{"compound": "CaGaO(BO3)", "space_group": "Ccc2", "method": "r2SCAN meta-GGA", "Ga 4s PDOS per atom integrated over occupied states": 0.5, "occupied Ga 4s band center relative to the valence band maximum [eV]": -5.42, "Ga 4p PDOS per atom integrated over occupied states": 0.8, "occupied Ga 4p band center relative to the valence band maximum [eV]": -3.29, "B 2p PDOS per atom integrated over occupied states": 1.0, "occupied B 2p band center relative to the valence band maximum [eV]": -3.69}
{"compound": "WPt12Cu3", "space_group": "P4/mmm", "method": "r2SCAN meta-GGA", "W 5d PDOS per atom integrated over occupied states": 4.8, "tungsten 5d band centre (filled states only, Fermi level at zero) [eV]": -4.13, "Pt 5d PDOS per atom integrated over occupied states": 8.9, "platinum 5d band centre (filled states only, Fermi level at zero) [eV]": -3.65, "Cu 3d PDOS per atom integrated over occupied states": 9.7, "copper 3d band centre (filled states only, Fermi level at zero) [eV]": -2.26}
{"compound": "AgSb2F11", "space_group": "No. 140", "method": "r2SCAN meta-GGA", "Ag 4d PDOS per atom integrated over occupied states": 9.9, "occupied Ag 4d band center relative to the valence band maximum [eV]": -0.24, "Sb 5s PDOS per atom integrated over occupied states": 0.6, "occupied Sb 5s band center relative to the valence band maximum [eV]": -9.11, "Sb 5p PDOS per atom integrated over occupied states": 0.8, "occupied Sb 5p band center relative to the valence band maximum [eV]": -5.74}
{"compound": "CePa9O20", "space_group": "No. 2", "method": "r2SCAN meta-GGA", "Pa 5f PDOS per atom integrated over occupied states": 1.7, "protactinium 5f band centre (filled states only, Fermi level at zero) [eV]": -3.07, "O 2p PDOS per atom integrated over occupied states": 4.6, "oxygen 2p band centre (filled states only, Fermi level at zero) [eV]": -6.03}
{"compound": "Y3Fe3Bi", "space_group": "P63/m", "method": "r2SCAN meta-GGA", "Bi 6p PDOS per atom integrated over occupied states": 3.8, "bismuth 6p band centre (filled states only, Fermi level at zero) [eV]": -2.71}
{"compound": "UNi4Al", "space_group": "No. 216", "method": "r2SCAN meta-GGA", "U 6d PDOS per atom integrated over occupied states": 3.6, "uranium 6d band centre (filled states only, Fermi level at zero) [eV]": -3.59, "U 5f PDOS per atom integrated over occupied states": 2.9, "uranium 5f band centre (filled states only, Fermi level at zero) [eV]": -1.20, "Ni 3d PDOS per atom integrated over occupied states": 8.8, "nickel 3d band centre (filled states only, Fermi level at zero) [eV]": -2.31}
{"compound": "CaAg4", "space_group": "No. 87", "method": "r2SCAN meta-GGA", "Ag 4d PDOS per atom integrated over occupied states": 9.9, "silver 4d band centre (filled states only, Fermi level at zero) [eV]": -4.88}
{"compound": "BaWS4", "space_group": "No. 14", "method": "r2SCAN+rVV10", "Ba 5p PDOS per atom integrated over occupied states": 6.0, "occupied Ba 5p band center relative to the valence band maximum [eV]": -12.12, "W 5d PDOS per atom integrated over occupied states": 4.6, "S 3p PDOS per atom integrated over occupied states": 4.7, "occupied S 3p band center relative to the valence band maximum [eV]": -2.07}
{"compound": "Ti2NiRhSb2", "space_group": "No. 160", "method": "r2SCAN meta-GGA", "Ti 3d PDOS per atom integrated over occupied states": 2.9, "titanium 3d band centre (filled states only, Fermi level at zero) [eV]": -2.68, "Ni 3d PDOS per atom integrated over occupied states": 8.9, "nickel 3d band centre (filled states only, Fermi level at zero) [eV]": -3.25, "Rh 4d PDOS per atom integrated over occupied states": 8.4, "rhodium 4d band centre (filled states only, Fermi level at zero) [eV]": -3.87}
{"compound": "La4GeSi", "space_group": "No. 15", "method": "r2SCAN meta-GGA", "La 5d PDOS per atom integrated over occupied states": 2.2, "lanthanum 5d band centre (filled states only, Fermi level at zero) [eV]": -1.44, "La 4f PDOS per atom integrated over occupied states": 0.1, "lanthanum 4f band centre (filled states only, Fermi level at zero) [eV]": -1.13, "Ge 4s PDOS per atom integrated over occupied states": 1.4, "germanium 4s band centre (filled states only, Fermi level at zero) [eV]": -8.03}
{"compound": "Hf2CuAu", "space_group": "No. 99", "method": "r2SCAN meta-GGA", "Hf 5d PDOS per atom integrated over occupied states": 3.1, "hafnium 5d band centre (filled states only, Fermi level at zero) [eV]": -1.95, "Cu 3d PDOS per atom integrated over occupied states": 9.7, "copper 3d band centre (filled states only, Fermi level at zero) [eV]": -3.25, "Au 5d PDOS per atom integrated over occupied states": 9.5, "gold 5d band centre (filled states only, Fermi level at zero) [eV]": -5.49}
{"compound": "NaBa2CeF8", "space_group": "No. 119", "method": "r2SCAN+U", "F 2p PDOS per atom integrated over occupied states": 5.6, "occupied F 2p band center relative to the valence band maximum [eV]": -5.14}
{"compound": "TaMoCo6", "space_group": "P-6m2", "method": "r2SCAN meta-GGA", "Ta 5d PDOS per atom integrated over occupied states": 4.2, "tantalum 5d band centre (filled states only, Fermi level at zero) [eV]": -3.13, "Mo 4d PDOS per atom integrated over occupied states": 5.4, "molybdenum 4d band centre (filled states only, Fermi level at zero) [eV]": -3.15, "Co 3d PDOS per atom integrated over occupied states": 7.8, "cobalt 3d band centre (filled states only, Fermi level at zero) [eV]": -2.22}
{"compound": "Ba3AgF7", "space_group": "Cmcm", "method": "r2SCAN meta-GGA", "Ag 4d PDOS per atom integrated over occupied states": 9.9, "occupied Ag 4d band center relative to the valence band maximum [eV]": -1.35, "Ba 5p PDOS per atom integrated over occupied states": 5.9, "occupied Ba 5p band center relative to the valence band maximum [eV]": -10.97, "F 2p PDOS per atom integrated over occupied states": 5.8, "occupied F 2p band center relative to the valence band maximum [eV]": -3.37}
{"compound": "La2AuZn2", "space_group": "C2/m", "method": "r2SCAN meta-GGA", "La 5d PDOS per atom integrated over occupied states": 2.5, "lanthanum 5d band centre (filled states only, Fermi level at zero) [eV]": -1.80, "La 4f PDOS per atom integrated over occupied states": 0.2, "lanthanum 4f band centre (filled states only, Fermi level at zero) [eV]": -1.46, "Au 5d PDOS per atom integrated over occupied states": 9.6, "gold 5d band centre (filled states only, Fermi level at zero) [eV]": -4.99}
{"compound": "YbCdSn", "space_group": "P-62m", "method": "r2SCAN meta-GGA", "Sn 5s PDOS per atom integrated over occupied states": 1.3, "tin 5s band centre (filled states only, Fermi level at zero) [eV]": -7.97, "Sn 5p PDOS per atom integrated over occupied states": 3.4, "tin 5p band centre (filled states only, Fermi level at zero) [eV]": -2.71}
{"compound": "Zr3Mn6P5", "space_group": "No. 59", "method": "r2SCAN meta-GGA", "Zr 4d PDOS per atom integrated over occupied states": 3.2, "zirconium 4d band centre (filled states only, Fermi level at zero) [eV]": -2.80, "Mn 3d PDOS per atom integrated over occupied states": 5.9, "manganese 3d band centre (filled states only, Fermi level at zero) [eV]": -2.45, "P 3p PDOS per atom integrated over occupied states": 3.8, "phosphorus 3p band centre (filled states only, Fermi level at zero) [eV]": -4.79}
{"compound": "V8Mn2Co", "space_group": "No. 12", "method": "r2SCAN meta-GGA", "V 3d PDOS per atom integrated over occupied states": 4.0, "vanadium 3d band centre (filled states only, Fermi level at zero) [eV]": -1.80, "Mn 3d PDOS per atom integrated over occupied states": 6.0, "manganese 3d band centre (filled states only, Fermi level at zero) [eV]": -1.97, "Co 3d PDOS per atom integrated over occupied states": 7.8, "cobalt 3d band centre (filled states only, Fermi level at zero) [eV]": -2.67}
{"compound": "Ag5(SeO4)F2", "space_group": "No. 38", "method": "r2SCAN meta-GGA", "F 2p PDOS per atom integrated over occupied states": 5.7, "fluorine 2p band centre (filled states only, Fermi level at zero) [eV]": -5.43}
{"compound": "AgBiSnS3", "space_group": "No. 11", "method": "r2SCAN+rVV10", "Ag 4d PDOS per atom integrated over occupied states": 9.8, "occupied Ag 4d band center relative to the valence band maximum [eV]": -3.90, "Bi 6s PDOS per atom integrated over occupied states": 2.0, "occupied Bi 6s band center relative to the valence band maximum [eV]": -10.38, "Bi 6p PDOS per atom integrated over occupied states": 2.2, "Sn 5s PDOS per atom integrated over occupied states": 1.9}
{"compound": "GdV2Al20", "space_group": "No. 227", "method": "r2SCAN meta-GGA", "Al 3p PDOS per atom integrated over occupied states": 2.1, "aluminum 3p band centre (filled states only, Fermi level at zero) [eV]": -4.34}
{"compound": "Zr4CuAu", "space_group": "P4/mmm", "method": "r2SCAN meta-GGA", "Zr 4d PDOS per atom integrated over occupied states": 3.1, "zirconium 4d band centre (filled states only, Fermi level at zero) [eV]": -1.68, "Cu 3d PDOS per atom integrated over occupied states": 9.7, "copper 3d band centre (filled states only, Fermi level at zero) [eV]": -3.44, "Au 5d PDOS per atom integrated over occupied states": 9.6, "gold 5d band centre (filled states only, Fermi level at zero) [eV]": -5.35}
{"compound": "SmAsS", "space_group": "No. 62", "method": "r2SCAN meta-GGA", "Sm 5d PDOS per atom integrated over occupied states": 1.9, "As 4s PDOS per atom integrated over occupied states": 1.7, "arsenic 4s band centre (filled states only, Fermi level at zero) [eV]": -10.80, "As 4p PDOS per atom integrated over occupied states": 3.4, "S 3p PDOS per atom integrated over occupied states": 4.7, "sulfur 3p band centre (filled states only, Fermi level at zero) [eV]": -3.08}
{"compound": "Ba2CdO2I2", "space_group": "No. 12", "method": "r2SCAN+rVV10", "I 5p PDOS per atom integrated over occupied states": 5.7, "occupied I 5p band center relative to the valence band maximum [eV]": -1.31}